Crystal; Symmetry; Method; Computed energy gap [eV]
monoclinic CoNb4S4; C2/m, monoclinic; r²SCAN; 0.00